Simulation summary

Within N12, NScTi2 [#166] is found to have an atomic volume of 15 Å³/atom.

Within GLLB-SC, PbZnSSe [P63mc] is found to have an electron effective mass m* of 0.46 m_0.

Sc3Sn [#221] (with the lattice vectors of Ti3Sn) was studied in LDA, where its DOS near EF (about ±0.2 eV) equals 1.303 states/eV per atom, its mean Fermi velocity ⟨vF⟩ equals 2.301 10⁵ m/s, its isotropic shear modulus μ (Hill approximation) equals 65.32 GPa, its Hill-averaged Young's modulus equals 173.0 GPa, its C11 equals 213.4 GPa and its C12 equals 139.3 GPa.

SrPb4Se4S [Immm] (-1% biaxial strain in the (100) plane) was studied in HSE, where its atomic volume equals 29 Å³/atom.